copper(II) metasilicate [P-1, triclinic] was studied in r2SCAN+U, where its formation energy equals -2.2 eV/atom. Lu2VO5 [P21/m] was studied in r2SCAN+U, where its formation energy equals -3.4 eV/atom. BeCsS$_{3}$V [P2$_{1}$/m, monoclinic] was studied in HSE, where its formation energy equals -1.3 eV/atom. Y3RuSb6 [P21] was studied in r2SCAN+rVV10, where its formation energy equals -0.9 eV/atom. AgAu$_{5}$Se$_{3}$ [C2/m, monoclinic] was studied in r2SCAN+rVV10, where its formation energy equals 0.0 eV/atom. As measured, SnSe (Pnma) has a formation enthalpy of -88.6 kJ/mol, or -0.459 eV/atom. rocksalt stannous selenide [Fm-3m, cubic] was studied in vdW-DF3-opt2, where its formation energy equals -0.5 eV/atom. BiHfInSe [P3m1, trigonal] was studied in r2SCAN+rVV10, where its formation energy equals -0.5 eV/atom. Within r2SCAN+U, FeSiP3O11 [R-3c] is found to have a formation energy of -2.5 eV/atom. Cl$_{6}$MoNi [R-3, rhombohedral] was studied in r2SCAN+U+rVV10, where its formation energy equals -1.0 eV/atom. SiSn$_{4}$ [P-3, trigonal] was studied in r²SCAN, where its formation energy equals 0.1 eV/atom. Within r²SCAN, LuAl3O6 [P21/c] is found to have a formation energy of -3.4 eV/atom. Within r²SCAN, Co$_{2}$CrGa [Fm-3m, cubic] is found to have a formation energy of -0.1 eV/atom. Within r²SCAN, BaI$_{6}$K$_{2}$Mg [Cmc2$_{1}$, orthorhombic] is found to have a formation energy of -1.7 eV/atom. Within r²SCAN, Nb$_{2}$O$_{5}$Ru [Imm2, orthorhombic] is found to have a formation energy of -2.1 eV/atom. Within r²SCAN, RhW$_{2}$Zn [P4/nmm, tetragonal] is found to have a formation energy of 0.0 eV/atom. Within r2SCAN+rVV10, Fe$_{3}$Ni$_{3}$Sb$_{4}$ [C2/m, monoclinic] is found to have a formation energy of -0.1 eV/atom.